First-principles data

We ran r2SCAN on La₄GaSiN (space group Cmcm) and found that its ρλ product along the least favorable axis is 46.6 ×10⁻¹⁶ Ω m².

When Rb2FeSbF6 (space group I4/mmm) is calculated with r²SCAN+U, the ΔHf is -2.49 eV/atom.